DFT results

- Hg3Li (P63/mmc, hexagonal), Cu_Li, under +1.2% of biaxial strain in the (0001) plane, 1 in 6: DFT (r2SCAN) density of states within about 0.4 eV of the Fermi level 0.261 states/eV per atom
- GeSi3 (Pmma, orthorhombic), Ge_i^{0}, 32-atom cell, Si-rich: PET-OMAD-S (machine-learned potential) (remark: doubtful: a label or description may not fit the structure that was computed) formation energy 3.3 eV